| Compound | Case | Theory | Remark | Solute binding energy relative to a substitutional site in bulk NiAl, negative if bound [eV] |
|---|---|---|---|---|
| Si substituting for Ni at the Σ5 (310)[001] symmetric tilt grain boundary in NiAl with the CsCl structure | substitutional at a Ni site 0.2 Å from the GB plane, one solute per 0.78 nm² | r2SCAN meta-GGA | not checked against measurements; the solute relaxes over 1 Å off that site | -1.57 |